Task: estimate the r2SCAN, of the electrons alone, at long wavelengths result for Na3TlF6 [#146].
Answer: real part of the refractive index 1.446 and birefringence magnitude 0.008